Formula  Case  Method  Remark  E_a from an Arrhenius fit of the defect diffusivity over 100–400 °C, charge state +1 [eV]  lg(D_0 / cm² s⁻¹), charge state +1, Arrhenius fit over 100–400 °C
H_i in a-SnO2  structure 6, 156 atoms per cell  HISS + transition-state theory with r2SCAN prefactors  a learned potential made the glass; the activation energy is too high, to judge by measurements on In-Ga-Zn oxides  1.40  -2.5
interstitial H in amorphous In-Sn oxide (In:Sn = 9:1)  153-atom sample no. 3  HSE06 + transition-state theory with r2SCAN prefactors  a learned potential made the glass; the activation energy is too high, to judge by measurements on In-Ga-Zn oxides  1.24  -0.7